DFT results

## orthorhombic ZnMg2Te3 (Cmc2_1, #36), carriers: holes, per-atom: 0.1
DFT-r2SCAN results
r2SCAN superconducting transition temperature at a doping of 0.1 holes per atom: 0.3 K
superconducting critical temperature Tc at a hole doping of 0.1 per atom (anisotropic theory, r2SCAN): 0.3 K
EPC constant λ at a p-type doping level of 0.1 holes/atom (r2SCAN): 0.45
r2SCAN logarithmically averaged phonon energy ħω_log at a doping of 0.1 holes per atom: 5.7 meV

## monoclinic Hg3SeS2 (C2, #5), carriers: holes, per-atom: 0.1
DFT-r2SCAN results
r2SCAN superconducting transition temperature at a doping of 0.1 holes per atom: 0.0 K
superconducting critical temperature Tc at a hole doping of 0.1 per atom (anisotropic theory, r2SCAN): 0.0 K
EPC constant λ at a p-type doping level of 0.1 holes/atom (r2SCAN): 0.31
r2SCAN logarithmically averaged phonon energy ħω_log at a doping of 0.1 holes per atom: 6.7 meV

## orthorhombic GaCdSbTe (Pmn2_1, #31), carriers: holes, per-atom: 0.1
DFT-r2SCAN results
r2SCAN superconducting transition temperature at a doping of 0.1 holes per atom: 0.2 K
superconducting critical temperature Tc at a hole doping of 0.1 per atom (anisotropic theory, r2SCAN): 0.2 K
EPC constant λ at a p-type doping level of 0.1 holes/atom (r2SCAN): 0.38
r2SCAN logarithmically averaged phonon energy ħω_log at a doping of 0.1 holes per atom: 8.8 meV

## tetragonal SnZnCuAgTe4 (I-4, #82), carriers: holes, per-atom: 0.1
DFT-r2SCAN results
r2SCAN superconducting transition temperature at a doping of 0.1 holes per atom: 0.0 K
superconducting critical temperature Tc at a hole doping of 0.1 per atom (anisotropic theory, r2SCAN): 0.0 K
EPC constant λ at a p-type doping level of 0.1 holes/atom (r2SCAN): 0.22
r2SCAN logarithmically averaged phonon energy ħω_log at a doping of 0.1 holes per atom: 7.4 meV

## rhombohedral silicon monotelluride (R3m, #160), carriers: holes, per-atom: 0.1
DFT-r2SCAN results
r2SCAN superconducting transition temperature at a doping of 0.1 holes per atom: 1.4 K
superconducting critical temperature Tc at a hole doping of 0.1 per atom (anisotropic theory, r2SCAN): 1.5 K
EPC constant λ at a p-type doping level of 0.1 holes/atom (r2SCAN): 0.48
r2SCAN logarithmically averaged phonon energy ħω_log at a doping of 0.1 holes per atom: 12.9 meV

## rhombohedral GaZnAsS (R3m, #160), carriers: holes, per-atom: 0.1
DFT-r2SCAN results
r2SCAN superconducting transition temperature at a doping of 0.1 holes per atom: 0.4 K
superconducting critical temperature Tc at a hole doping of 0.1 per atom (anisotropic theory, r2SCAN): 0.5 K
EPC constant λ at a p-type doping level of 0.1 holes/atom (r2SCAN): 0.38
r2SCAN logarithmically averaged phonon energy ħω_log at a doping of 0.1 holes per atom: 14.6 meV

## orthorhombic HgAg2GeSeS3 (Pmn2_1, #31), carriers: holes, per-atom: 0.1
DFT-r2SCAN results
r2SCAN superconducting transition temperature at a doping of 0.1 holes per atom: 0.2 K
superconducting critical temperature Tc at a hole doping of 0.1 per atom (anisotropic theory, r2SCAN): 0.2 K
EPC constant λ at a p-type doping level of 0.1 holes/atom (r2SCAN): 0.37
r2SCAN logarithmically averaged phonon energy ħω_log at a doping of 0.1 holes per atom: 7.8 meV

## zinc-blende cadmium sulfide (F-43m, #216), carriers: holes, per-atom: 0.1
DFT-r2SCAN results
r2SCAN superconducting transition temperature at a doping of 0.1 holes per atom: 0.0 K
superconducting critical temperature Tc at a hole doping of 0.1 per atom (anisotropic theory, r2SCAN): 0.0 K
EPC constant λ at a p-type doping level of 0.1 holes/atom (r2SCAN): 0.16
r2SCAN logarithmically averaged phonon energy ħω_log at a doping of 0.1 holes per atom: 8.4 meV

## ScInS3 (R3m), carriers: holes, per-atom: 0.1
DFT-r2SCAN results
r2SCAN superconducting transition temperature at a doping of 0.1 holes per atom: 0.0 K
superconducting critical temperature Tc at a hole doping of 0.1 per atom (anisotropic theory, r2SCAN): 0.0 K
EPC constant λ at a p-type doping level of 0.1 holes/atom (r2SCAN): 0.29
r2SCAN logarithmically averaged phonon energy ħω_log at a doping of 0.1 holes per atom: 12.2 meV

## Sc2GeTe4 (C2/m), carriers: holes, per-atom: 0.1
DFT-r2SCAN results
r2SCAN superconducting transition temperature at a doping of 0.1 holes per atom: 0.7 K
superconducting critical temperature Tc at a hole doping of 0.1 per atom (anisotropic theory, r2SCAN): 0.7 K
EPC constant λ at a p-type doping level of 0.1 holes/atom (r2SCAN): 0.45
r2SCAN logarithmically averaged phonon energy ħω_log at a doping of 0.1 holes per atom: 9.3 meV

## CdI2-type silicon disulfide (P-3m1, #164), carriers: holes, per-atom: 0.1
DFT-r2SCAN results
remark: the doped crystal may be unstable
r2SCAN superconducting transition temperature at a doping of 0.1 holes per atom: 18.9 K
superconducting critical temperature Tc at a hole doping of 0.1 per atom (anisotropic theory, r2SCAN): 22.5 K
EPC constant λ at a p-type doping level of 0.1 holes/atom (r2SCAN): 1.07
r2SCAN logarithmically averaged phonon energy ħω_log at a doping of 0.1 holes per atom: 18.9 meV

## orthorhombic AlCdAgTe3 (C222, #21), carriers: holes, per-atom: 0.1
DFT-r2SCAN results
r2SCAN superconducting transition temperature at a doping of 0.1 holes per atom: 0.0 K
superconducting critical temperature Tc at a hole doping of 0.1 per atom (anisotropic theory, r2SCAN): 0.1 K
EPC constant λ at a p-type doping level of 0.1 holes/atom (r2SCAN): 0.34
r2SCAN logarithmically averaged phonon energy ħω_log at a doping of 0.1 holes per atom: 7.4 meV

## tetragonal InZn2AgTe4 (I-4, #82), carriers: holes, per-atom: 0.1
DFT-r2SCAN results
r2SCAN superconducting transition temperature at a doping of 0.1 holes per atom: 0.0 K
superconducting critical temperature Tc at a hole doping of 0.1 per atom (anisotropic theory, r2SCAN): 0.0 K
EPC constant λ at a p-type doping level of 0.1 holes/atom (r2SCAN): 0.29
r2SCAN logarithmically averaged phonon energy ħω_log at a doping of 0.1 holes per atom: 6.5 meV